Compound & Case & Functional & Remark & Result \\
\hline
hydroxylated monoclinic ZrO2(-111), with 4.5 bridging OH per nm², carrying the product of O-H* + Ru(EtCp)(dmpd) → O-Ru(EtCp)* + Hdmpd & reaction Ru(EtCp)* + H2 → RuH* + EtCpH, 1.33 nm² cell, gas at 10 Pa & transition-state theory on optB88-vdW//r2SCAN+rVV10 & not checked against measurements; a barrierless path may exist; from a constrained structure, not a true saddle; includes a rearrangement of the surface; with estimated vibrations & lg(k/s⁻¹) for the reaction starting from the adsorbed state, 250 °C 9.5 \\
Si(100)-(2×1), with one H on each dimer atom, carrying the product of Si-H* + Ru(dmpd)2 → Si-Ru(dmpd)* + Hdmpd (with further changes of bonds) & reaction RuH(dmpd)* + H2 → RuH2* + Hdmpd, 1.18 nm² cell & HSE06-D3(BJ)//r2SCAN+rVV10 & not checked against measurements; a higher saddle may lie on the way; includes a rearrangement of the surface; other bonds change too; the precursor's own reaction is doubtful & ΔE‡ (from the adsorbed state) 1.16 eV \\
amorphous HfO2 surface with an OH density of 6.7 nm⁻² & reaction O-H* + Hf(OiPr)4 → O-Hf(OiPr)3* + iPrOH (Hf(OiPr)4 = tetraisopropoxohafnium) at a full inhibitor layer of bis(dimethylamino)dimethylsilane (bound by SiMe2(NMe2)2 + H* → SiC4H12N* + C2H7N; 1.7 per nm²), 1.19 nm² supercell & r2SCAN+rVV10 & not checked against measurements; a surface atom is drawn up, over an unknown barrier; one patch of a glass that a learned potential made; the top may be a constrained point on the way into the layer & transition-state level, with the zero of energy at the separated reactants 0.33 eV; shift of the transition-state energy by the inhibitor, inhibited less uninhibited surface, each at its best site 3.01 eV \\
bare TiN(100) & HfCl4 adsorbed on a full inhibitor layer of trimethoxy(propyl)silane (bound by Si(nPr)(OMe)3 → SiC5H13O2* + CH3O*; 1.7 per nm²), less one molecule per cell,, 1.78 nm² cell & rev-vdW-DF2//r2SCAN+rVV10 & not checked against measurements; its electronic state is in doubt & adsorption energy of the intact molecule, negative when bound -3.22 eV \\
OH-terminated wurtzite ZnO(0001) with a bridging hydroxyl density of 5.6 nm⁻² & reaction O-H* + Ru(EtCp)2 → O-Ru(EtCp)* + EtCpH (Ru(EtCp)2 = bis(ethylcyclopentadienyl)ruthenium) at a full inhibitor layer of aniline (bound by aniline + OH* → C6H6N* + H2O; 4.9 per nm²), less one molecule per cell,, 1.44 nm² surface unit cell, gas-phase pressure of 10 Pa & transition-state theory on HSE06-D3(BJ)//r2SCAN+rVV10 & not checked against measurements; from a constrained structure, not a true saddle; the final products' energy is unknown; the polar slab has an unscreened field; with estimated vibrations & lg(r_net / s⁻¹) per site, competing pathways excluded, T = 150 °C -67.1; lg(r_net / s⁻¹) per site, competing pathways excluded, T = 250 °C -54.6; lg(r_net / s⁻¹) per site, competing pathways excluded, T = 350 °C -46.0 \\
W(110)-(2×1)-O (0.5 ML, threefold hollow sites) & reaction [C6H6N]* + Ru(EtCp)2 → EtCp* + [C6H6N]Ru(EtCp) (Ru(EtCp)2 = bis(ethylcyclopentadienyl)ruthenium) at a full inhibitor layer of aniline (bound by aniline → C6H6N* + ½ H2; 3.5 per nm²), less one molecule per cell,, 1.70 nm² surface unit cell, gas-phase pressure of 10 Pa & transition-state theory on r2SCAN+rVV10 & not checked against measurements; a lower path may exist; an inhibitor lifts off the surface, over an unknown barrier; from a constrained structure, not a true saddle; with estimated vibrations & log10(A / s⁻¹) for the reaction from the adsorbed state at 250 °C 13.5; lg(k/s⁻¹) for the reaction starting from the adsorbed state, 250 °C -21.3 \\
bare Ru(0001) & bis(ethylcyclopentadienyl)ruthenium adsorbed on a full inhibitor layer of butyl(dimethylamino)dimethylsilane (bound by SiMe2(nBu)(NMe2) → SiC8H20N* + ½ H2; 1.9 per nm²), 1.57 nm² cell & rev-vdW-DF2//r2SCAN+rVV10 & not checked against measurements & adsorption energy of the intact molecule, negative when bound -0.66 eV \\
bare WC(0001), ending in W & reaction [C6H5N]H* + HfCl4 → [C6H5N]HfCl3* + HCl at a full inhibitor layer of aniline (bound by aniline → C6H6N* + ½ H2; 3.4 per nm²), 0.88 nm² cell, gas at 10 Pa & transition-state theory on r2SCAN+rVV10 & not checked against measurements; from a constrained structure, not a true saddle; the layer has a lower form; the products lie above the transition state; with estimated vibrations & log10(A / s⁻¹) for the reaction from the adsorbed state at 250 °C 13.1; lg(k/s⁻¹) for the reaction starting from the adsorbed state, 250 °C 0.9 \\
(0001) surface of β-Si3N4 bearing 6.0 chlorine atoms and 6.0 NH groups per square nanometer & reaction N-H* + HfCl4 → N-HfCl3* + HCl, 1.50 nm² supercell & r2SCAN+rVV10 & - & H–Cl separation at the saddle point for the bond that forms 1.35 Å; Hf–N separation at the saddle point for the bond that forms 2.78 Å; dTS(N–H) of the bond cleaved in the reaction 1.95 Å; TS imaginary frequency (lower bound) 238 1/cm \\
bare Pt(111) & reaction Hf(OiPr)4 → Hf(OiPr)3* + OiPr* (Hf(OiPr)4 = tetraisopropoxohafnium), 1.67 nm² cell, gas at 10 Pa & transition-state theory on r2SCAN+rVV10 & this method missed its lab check on sticking probabilities; its electronic state is in doubt; the saddle may be that of another motion; with estimated vibrations & log10(A / s⁻¹) for the reaction from the adsorbed state at 250 °C 14.0; lg(k/s⁻¹) for the reaction starting from the adsorbed state, 250 °C 6.5 \\
amorphous TiO2 with 4.1 OH per nm², carrying the product of O-H* + MoCp2H2 → O-MoH(C5H5)2* + H2 & H2 adsorbed, 1.46 nm² cell, gas at 10 Pa & transition-state theory on HSE06-D3(BJ)//r2SCAN+rVV10 & not checked against measurements; one patch of a glass that a learned potential made & log10 θ_mol,eq (fractional, non-reactive) at 250 °C -6.9 \\
amorphous SiO2 surface with an OH density of 4.1 nm⁻² & H2 adsorbed on a full inhibitor layer of butyl(dimethylamino)dimethylsilane (bound by SiMe2(nBu)(NMe2) + H* → SiC6H15* + C2H7N; 2.1 per nm²), 1.45 nm² supercell & rev-vdW-DF2//r2SCAN+rVV10 & r2SCAN+rVV10 missed its lab check on layers' densities and losses; one patch of a glass that a learned potential made; the slab has a lower form & adsorption energy of the intact molecule, negative when bound -0.02 eV \\